Simulation summary

| Crystal | Space group | Case | Method | Remark | Result |
|---|---|---|---|---|---|
| the aqueous reaction CH3C(O)OOH + [SiF3(BH3)]⁻ → CH3COOH + [SiF3(OBH3)]⁻ | - | undissociated molecules at 1 mol/L in pure water, no explicit solvent | PBE0-D3(BJ)/SMD//B3LYP-D4 | checked against only a few measurements | free-energy change ΔG from reactants to products at 25 °C -431.3 kJ/mol |
| isolated Ru adatom on Ag(111) under 3% biaxial compressive strain | - | - | RPBE | the same calculation in r2SCAN+rVV10 missed its lab check on metal adatoms | adsorption energy referenced to the isolated gas-phase atom (negative if bound) -1.908 eV |
| perovskite-phase SrTiO3 with Ba occupying 6 of the Sr sites and Hf occupying 6 of the Ti sites in 8 formula units | - | single SQS realization, lattice and atoms fully relaxed at zero pressure, Cm, axes a_pc ≤ b_pc ≤ c_pc | PBEsol on r2SCAN+rVV10 geometries | not checked against measurements | average BEC of Hf along a 6.08 e; mean Born charge of hafnium in the b direction 6.08 e; mean cc component of the Born effective charge tensor of Hf 5.84 e; average BEC of Ti along a 5.96 e; mean Born charge of titanium in the b direction 5.96 e; mean cc component of the Born effective charge tensor of Ti 5.24 e |
| the gas-phase dissociative electron attachment e⁻ + InMe2(SiMe3) → InMe(SiMe3)⁻ + CH3 | - | - | CCSD(T)//ωB97X-D3(BJ) | not checked against measurements | thermochemical threshold at 0 K 1.26 eV |
| amorphous HfO2 between Ti3AlC(001) electrodes | - | O atom (bonded to 1 Ti at 2.04 Å and 2 Hf at 2.04 to 2.08 Å; 2.4 Å from the defect's centre; 2.2 Å into the amorphous HfO2 from the electrode's outer plane) at interstitial H (0.9 Å outside the electrode's outer plane) in a stack | PBEsol ΔSCF on r2SCAN geometries | atoms' shifts narrowly missed their lab check; one small model of the interface; the stack's own moments are left out; the oxide's binding energies are probably too high | O 1s CEBE (zero at E_F, scale calibrated to one measured line) 531.13 eV |
| zinc blende ZnS | #216 | Pt_{Zn} | r2SCAN with HSE06 band edges | - | ZPL (h⁺ capture at q = -1) 2.00 eV; E_rel (h⁺ capture at q = -1) 0.63 eV; ⟨ħω⟩ (h⁺ capture, initial q = -1) 17 meV; lower bound on the Huang–Rhys factor S for hole capture in charge state -1 36.3; classical hole capture barrier from the configuration coordinate diagram (initial charge -1) 0.73 eV; emission linewidth at 300 K for hole capture by the -1 charge state 0.43 eV |
| hydroxylated (-111) surface of monoclinic ZrO2 with 4.5 bridging OH groups per nm² | - | C atom (bonded to 3 H and N; the higher in binding energy of 2 such) of intact adsorbed 1,3-dimethylimidazol-2-ylidene, surface concentration Γ = 0.75 nm⁻² | r2SCAN ΔSCF on r2SCAN+rVV10 geometries | not checked against measurements; a bond of the surface opens | core-level C 1s binding-energy shift (relative to C bonded to 3 H and N in gaseous IMe) -0.33 eV; initial-state part of the C 1s shift (relative to C bonded to 3 H and N in gaseous IMe) 0.88 eV; final-state (screening) part of the C 1s shift (relative to C bonded to 3 H and N in gaseous IMe) -1.21 eV |
| amorphous Ga-Zn-O with Ga:Zn = 2:1 | - | O atom (neighbours Ga at 1.84 Å (which has 4 O), Ga at 1.89 Å (3 O), Zn at 2.05 Å (4 O); 2.44 Å from the defect) at an O vacancy (charge 0; the missing O was bonded to 2 Ga and 1 Zn; nearest metals Ga at 1.4 Å, Ga at 1.7 Å, Zn at 2.1 Å, Ga at 3.5 Å and Ga at 3.8 Å) | r2SCAN ΔSCF | not checked against measurements; a learned potential made the glass | O 1s core-level binding energy shift relative to the O average in the defect-free film -0.31 eV |
| Si | Fd-3m | Zn on Si's site at the 90° Shockley partial, Burgers vector 1/6⟨112⟩, line along ⟨110⟩, glide plane (111), core structure: glide set, with the double-period reconstruction, one defect per 15.4 Å of line | r2SCAN | - | shortest interatomic distance to Zn at the core in charge state 0 2.39 Å; Löwdin charge on Zn at the dislocation core in charge state 0 1.22 e; distance of the lowest-energy site from the dislocation core centre, charge state 0 0.9 Å; percentage excess in Voronoi volume, in the pristine core, at its preferred site in charge state 0 2.3 % |
| TiAlN2 | I41/amd | interstitial P, another low site, P takes a site of N and pushes that atom out, P next to 3 Al and 3 Ti and 2 N, host N displaced off the lattice sites, 0.08 Å from the nearest ideal N site | r2SCAN+rVV10 on rescaled r2SCAN geometries | not checked against measurements; the small cell strains the interstitial, raising its energy | site energy relative to the r2SCAN ground-state site (P with 3 Al, 3 Ti, 2 N neighbours, host N off lattice sites), no zero-point correction 0.11 eV |
| amorphous In-Ga-O with In:Ga = 1:1 | - | O atom (bonded to 3 In; 2.95 Å from the defect) at interstitial H (charge -1; as H on metal; nearest metals Ga at 1.8 Å, In at 1.9 Å, In at 3.0 Å, In at 3.6 Å and In at 3.7 Å) | r2SCAN | such values missed their lab check; a learned potential made the glass; usually not the lowest form at this charge; includes a lasting rearrangement of the glass | electric quadrupole coupling constant C_Q of the O-17 nucleus -3.91 MHz; asymmetry parameter η of the electric field gradient tensor 0.86 |
| Ti2CN | I41/amd | Ni on N's site, an ordered alloy | r2SCAN | - | Bader charge on Ni -1.05 e; local magnetic moment on Ni 0 μB; relaxation volume 9.3 Å3; shortest Ni-Ti interatomic distance 2.29 Å |
| vacancy-compensated Sc-doped HfO2 in the antipolar Pbca structure, 6.25% Sc on cation sites, 1.56% V_O on O sites | - | epitaxial constraint: polar phase (111), biaxial strain -2%, orientation of lowest energy for this phase, 1 SQS, Hf30Sc2O63 | HSE06 on r2SCAN+rVV10 geometries | not checked against measurements | calculated bandgap energy (counting any defect levels) 5.19 eV |
| zinc(II) oxide | - | Cr_{Zn}, charge state +1, 3 unpaired electrons | r2SCAN | - | interatomic separation r(Cr-O) for the 2 O atoms closest to Cr 1.89 Å; Cr–O bond-stretching force constant (2 nearest O neighbours) 11.7 eV/Å²; distance from Cr to each of its 3rd to 4th closest O neighbors 1.92 Å; Cr–O stretching force constant for the 3rd to 4th nearest O atoms 8.2 eV/Å² |
| amorphous In-Zn oxide (In:Zn = 1:2) | - | Zn atom (bonded to 4 O; 3.28 Å from the defect) at an O vacancy with one H 3.9 Å away (charge -1; as H on metal; the missing O was bonded to 1 In and 3 Zn; the metals nearest to the vacant site are In at 1.7 Å, Zn at 1.8 Å, In at 2.4 Å, In at 2.5 Å and Zn at 3.2 Å) | r2SCAN | not checked against measurements; a learned potential made the glass; it may ionize in a larger cell; metals trap two of the electrons, and in HSE06 such forms are almost never as stable as charge +1; includes a lasting rearrangement of the glass; without the cell's charged background, about 0.2 eV higher per unit of positive charge; with the core hole its sign may differ | initial-state zinc 1s core-electron binding energy minus its mean value in the film without defects 0.02 eV; initial-state Zn 1s core-level binding energy shift relative to the same atom in the defect-free structure 0.12 eV |
| InGaZnO4 in the amorphous state | - | O atom (bonded to 2 In and 1 Ga; 3.55 Å from the defect) at interstitial H (charge +1; as a hydroxyl; nearest metals Ga at 2.3 Å, In at 2.5 Å, Zn at 2.5 Å, In at 2.8 Å and In at 3.4 Å) | LAK on r2SCAN geometries | such values missed their lab check; a learned potential made the glass; includes a lasting rearrangement of the glass | electric quadrupole coupling constant C_Q of the O-17 nucleus 4.58 MHz |
| Ga2O3 in the amorphous state | - | one Ar atom, at one cell's bottleneck, in a ring of 5 Ga and 5 O atoms, centred 1.12 Å from the nearest atom of the undisturbed glass, closest contact Ar to O 2.57 Å | PBE0-D3(BJ) on r2SCAN+rVV10 geometries | not checked against measurements; a learned potential made the glass; bonds of the glass change; a lower path may be missing | activation energy for permeation, from the gas phase to the top of the easiest path through the glass 4.23 eV; E_TS − E_min for diffusion (TS: highest point of the easiest path through the glass, min: lowest-energy site) 2.59 eV |
| single Cr adatom at a close-packed step on vicinal Al(100) | - | - | RPBE | - | adatom energy at the step bottom relative to the terrace -0.326 eV |
| chd adsorbed on Ru(0001) precovered with 1.9 chd per nm² | - | 1.59 nm² cell, chd: 1,3-cyclohexadiene | RPBE//rev-vdW-DF2 | the same calculation in rev-vdW-DF2 missed its lab check on clean surfaces | surface binding energy of the adsorbate, E_b (negative if bound) 0.11 eV |
| 4H-carborundum | - | Cl_{C}-C_{Si}, on the hexagonal site of C and the quasi-cubic site of Si, magnetic moment 0 μB at charge +3 and 1 μB at charge +2, metastable configuration at charge +2 | r2SCAN | such energies were too low in their lab check | E_em for electron capture at q = +3 (vertical, if radiative) 1.71 eV; vertical electron photoionization energy of the defect in charge state +2 2.43 eV; vertical transition energy for radiative hole capture, initial charge state +2 0.17 eV; optical ionization energy (vertical) for hole detrapping from charge +3 0.89 eV |
| (111) BaTiO3/CaTiO3 perovskite SL | - | period of 2 and 2 cation planes, no applied stress, R3, pseudocubic lattice vectors with a ≤ b ≤ c | PBEsol | not checked against measurements | avg. Ti polar shift ∥ a 0.096 Å; mean polar off-centring of titanium along the b axis 0.096 Å; mean polar displacement Δ_Ti along c 0.096 Å |
| amorphous In-Ga oxide (In:Ga = 1:2) | - | In atom (with a share of the trapped electrons; neighbours O at 2.13 and 2.17 Å; nearest metal Ga at 2.98 Å; 1.79 Å from the defect) at an O vacancy (charge 0; the missing O was bonded to 2 In and 2 Ga; nearest metals In at 1.8 Å, Ga at 2.1 Å, Ga at 2.1 Å, In at 2.6 Å and Ga at 3.3 Å) | r2SCAN | not checked against measurements; a learned potential made the glass; with the core hole its sign may differ | initial-state indium 1s core-electron binding energy minus its mean value in the film without defects 0.21 eV; initial-state In 1s core-level binding energy shift relative to the same atom in the defect-free structure -0.24 eV |
| GeO2-on-germanium system with (001) substrate orientation | - | O atom (bonded to 2 Ge at 1.76 Å with an angle of 125°; 4.2 Å from the defect's centre; 5.0 Å into the amorphous GeO2 from the interface) at a Ge dangling bond (backed by three O) (charge -1; 3.4 Å into the amorphous GeO2 from the interface) in a stack | PBEsol ΔSCF on HSE06 geometries | atoms' shifts narrowly missed their lab check; one small model of the interface | oxygen 1s binding energy minus its average over the interior of the amorphous GeO2 lacking the defect -0.42 eV; initial-state part of ΔE_B(O 1s) w.r.t. the mean E_B of interior sites in amorphous GeO2 with the defect absent -0.27 eV; O 1s final-state shift, referenced to the mean peak position in the interior of the pristine amorphous GeO2 -0.15 eV |
| F-covered AlN(0001) (3 F per 4 topmost Al) | - | surface Al atom (bonded to F and 3 N; 1.7 Å below the adsorbate-free surface's top heavy atom; one of 3 alike) beside intact adsorbed aniline, surface concentration Γ = 1.00 nm⁻² | r2SCAN ΔSCF on r2SCAN+rVV10 geometries | its lab check passed, but had no case like this; the slab has an unscreened polarization field; a bond of the surface opens | final-state contribution to the Al 2p3/2 core-level shift relative to the substrate peak 0.41 eV |